First-principles data

With r2SCAN, we obtain for Ti3RuPt2Fe3Al3 in Imm2 (remark: doubtful) a DOS within ~0.4 eV of E_F of 0.328 states/eV per atom, a spin polarization ratio near the Fermi energy of 12.03 %, a G_H of 110.4 GPa, a VRH-averaged elastic modulus E of 275.5 GPa, a max. Γ phonon freq. (computed cell) of 354.6 1/cm and a maximum spin magnetic moment on a single atom of 1.205 Bohr magnetons. With PBEsol, we obtain for monoclinic Al4Nb4VW3 in P2/m, No. 10 a DOS within ~0.4 eV of E_F of 0.718 states/eV per atom, a G_H of 88.25 GPa, a VRH-averaged elastic modulus E of 230.1 GPa, a max. Γ phonon freq. (computed cell) of 521.2 1/cm, a mixing energy relative to NbVAl and NbWAl in the Imma structure of -6.877 meV atom⁻¹ and a Hill-averaged Poisson ratio of 0.304. Calculations on Mg6Ga3Si2Ge in C2 (-2.4% biaxial strain in the (001) plane, other dimensions held) with LDA yield a DOS within ~0.4 eV of E_F of 0.206 states/eV per atom. Calculations on YCu in Pm-3m with LDA yield a DOS within ~0.4 eV of E_F of 0.701 states/eV per atom. With rVV10, we obtain for tetragonal Co2Ga3Mn in P4/mmm, No. 123 a DOS within ~0.4 eV of E_F of 0.516 states/eV per atom, a spin polarization ratio near the Fermi energy of -9.41 % and a maximum spin magnetic moment on a single atom of 2.244 Bohr magnetons. Calculations on tetragonal Pb3Rh4SiY4 in I4mm, No. 107 with PBEsol yield a DOS within ~0.4 eV of E_F of 0.717 states/eV per atom, a G_H of 35.44 GPa, a VRH-averaged elastic modulus E of 93.64 GPa, a max. Γ phonon freq. (computed cell) of 293.8 1/cm, a mixing energy relative to YRhSi and YRhPb in the P4/nmm structure of 39.98 meV atom⁻¹ and a Hill-averaged Poisson ratio of 0.321. Calculations on orthorhombic Ag4BaCaSn4 in Cmmm, No. 65 with PBEsol yield a DOS within ~0.4 eV of E_F of 0.361 states/eV per atom, a max. Γ phonon freq. (computed cell) of 186.1 1/cm and a mixing energy relative to BaAg2Sn2 and CaAg2Sn2 in the I4/mmm structure of 8.417 meV atom⁻¹. With PBEsol, we obtain for rhombohedral FeO6V3 in R3, No. 146 (remark: doubtful: it relaxed to a cell whose proportions differ from the given one's by over 8%) a DOS within ~0.4 eV of E_F of 0.517 states/eV per atom, a spin polarization ratio near the Fermi energy of 68.72 %, a G_H of 80.32 GPa, a VRH-averaged elastic modulus E of 213.2 GPa, a max. Γ phonon freq. (computed cell) of 610.0 1/cm and a maximum spin magnetic moment on a single atom of 3.091 Bohr magnetons. With LDA, we obtain for TaPd2 in Cmcm a DOS within ~0.4 eV of E_F of 0.598 states/eV per atom. With HSE06, we obtain for tetragonal CMn3Pt in P-4m2, No. 115 (lattice fixed to that of Mn3PtN) (remark: doubtful) a DOS within ~0.4 eV of E_F of 0.293 states/eV per atom and a maximum spin magnetic moment on a single atom of 3.750 Bohr magnetons. With HSE06, we obtain for orthorhombic Bi4Ga5InNP in Pmm2, No. 25 a DOS within ~0.4 eV of E_F of 0.084 states/eV per atom. Calculations on trigonal ordered Mg4.5Cd0.5In in P-3m1, No. 164 with HISS yield a DOS within ~0.4 eV of E_F of 0.358 states/eV per atom. Calculations on A15 Mo3Pt with PBEsol yield a DOS within ~0.4 eV of E_F of 0.957 states/eV per atom, a G_H of 96.11 GPa, a VRH-averaged elastic modulus E of 259.8 GPa, a stiffness matrix element C11 of 533.7 GPa, a stiffness matrix element C12 of 171.4 GPa and a stiffness matrix element C44 of 61.08 GPa. With HSE06, we obtain for zinc-blende indium bismuthide a DOS within ~0.4 eV of E_F of 0.064 states/eV per atom. Calculations on orthorhombic LaNdPt6Rh4 in Immm, No. 71 with r2SCAN yield a DOS within ~0.4 eV of E_F of 0.947 states/eV per atom, a spin polarization ratio near the Fermi energy of 23.44 % and a maximum spin magnetic moment on a single atom of 3.218 Bohr magnetons. With r2SCAN, we obtain for tetragonal GaMoRh6 in P4/mmm, No. 123 a DOS within ~0.4 eV of E_F of 0.677 states/eV per atom. With r2SCAN, we obtain for ZrWCoSi2 in F222 a DOS within ~0.4 eV of E_F of 0.603 states/eV per atom, a spin polarization ratio near the Fermi energy of -15.48 % and a maximum spin magnetic moment on a single atom of 1.575 Bohr magnetons. With rVV10, we obtain for Sn3TeSe8 in R-3m (+1.5% shear strain between [11-20] and [0001]) a DOS within ~0.4 eV of E_F of 0.336 states/eV per atom, an E_strain of 0.160 meV atom⁻¹ and a shear component of the stress tensor of 0.124 GPa. Calculations on monoclinic O8P2SrTa in C2/m, No. 12 (lattice fixed to that of SrVP2O8) with PBEsol yield a DOS within ~0.4 eV of E_F of 0.416 states/eV per atom. Calculations on TaSi2C3 in P63mc with MS-PBEl yield a DOS within ~0.4 eV of E_F of 0.277 states/eV per atom. Calculations on Ca4Ir2Pt2C3N in Fmmm with PBEsol yield a DOS within ~0.4 eV of E_F of 0.418 states/eV per atom, a G_H of 50.22 GPa, a VRH-averaged elastic modulus E of 129.5 GPa, a Hill-averaged Poisson ratio of 0.289, a longitudinal wave velocity of the polycrystalline aggregate of 4.572 km/s and a polycrystalline shear wave velocity of 2.490 km/s. Calculations on tetragonal Ge4Hf3Sb4Zr in I4mm, No. 107 (at a pressure of 1 GPa) with r2SCAN yield a DOS within ~0.4 eV of E_F of 0.319 states/eV per atom. Calculations on tetragonal Ca2La4Pd3Pt3 in I4/mmm, No. 139 with PBEsol yield a DOS within ~0.4 eV of E_F of 0.570 states/eV per atom, a G_H of 24.74 GPa, a VRH-averaged elastic modulus E of 66.85 GPa, a max. Γ phonon freq. (computed cell) of 204.0 1/cm, a mixing energy relative to CaLa2Pd3 and CaLa2Pt3 in the P4/mmm structure of -9.991 meV atom⁻¹ and a Hill-averaged Poisson ratio of 0.351. With r2SCAN+D3(BJ)-ATM, we obtain for monoclinic IrPt10Rh in C2/m, No. 12 a DOS within ~0.4 eV of E_F of 1.435 states/eV per atom.